Simulation summary

At the harmonic transition-state theory on RPBE//rev-vdW-DF2 level, the reaction Rh(cod)(Cp)* → Rh(cyclo[CCHCHCHCH])(cod)* + H* on Rh(111) precovered with 7.6 O per nm² (1.57 nm² cell, cod: 1,5-cyclooctadiene) (remark: the layer rearranges into a higher form than its reference, and a lower one may exist; the layer has a lower arrangement that the search missed; the search may have missed a lower arrangement of the layer; may be too fast, as any rise to the separated fragments isn't counted; the reactant is unbound in this method, so this means little) shows a log₁₀ of the forward rate constant kf (s⁻¹) at 200 °C of 5.5, a log₁₀ of the forward rate constant kf (s⁻¹) at 300 °C of 6.9 and a log₁₀ of the forward rate constant kf (s⁻¹) at 400 °C of 7.8. At the harmonic transition-state theory on r2SCAN+rVV10//rev-vdW-DF2 level, the elementary step HCHO* → CH2* + O* on Cl-covered Mo(110) with 8.9 preadsorbed Cl atoms per nm² (surface cell area 1.12 nm²) (remark: the same calculation in rev-vdW-DF2 missed its lab check on clean surfaces' barriers; the layer rearranges into a higher form than its reference, and a lower one may exist) shows a log₁₀ of the forward rate constant kf (s⁻¹) at 200 °C of 7.2, a log₁₀ of the forward rate constant kf (s⁻¹) at 300 °C of 8.2, a log₁₀ of the forward rate constant kf (s⁻¹) at 400 °C of 9.0 and a log10 of the reverse reaction rate per site in s⁻¹ at unit coverages and 300 °C of -7.0. At the harmonic transition-state theory on rev-vdW-DF2 level, the surface step CH2CH(CH)O* + O* → CHCH(CH)O* + OH* on the (100) face of iridium (remark: this method missed its lab check on barriers) shows a log₁₀(k1/s⁻¹), forward step, per site with θ = 1 for each adsorbed reactant, T = 200 °C of 3.2, a log₁₀(k1/s⁻¹), forward step, per site with θ = 1 for each adsorbed reactant, T = 300 °C of 4.9, a log₁₀(k1/s⁻¹), forward step, per site with θ = 1 for each adsorbed reactant, T = 400 °C of 6.2 and a log10 of the reverse reaction rate per site in s⁻¹ at unit coverages and 300 °C of 3.9. At the harmonic transition-state theory on r2SCAN+rVV10//rev-vdW-DF2 level, the loss of one H atom from adsorbed CH3OH to the Ru(0001) surface, leaving CH2OH* and H*, at a CH2CHCHCH2 precoverage of 2.0 per nm² (surface cell area 1.02 nm²) (remark: the same calculation in rev-vdW-DF2 missed its lab check on clean surfaces' barriers) shows a log₁₀ of the forward rate constant kf (s⁻¹) at 200 °C of 5.9, a log₁₀ of the forward rate constant kf (s⁻¹) at 300 °C of 7.0, a log₁₀ of the forward rate constant kf (s⁻¹) at 400 °C of 7.8 and a log10 of the reverse reaction rate per site in s⁻¹ at unit coverages and 300 °C of 4.4.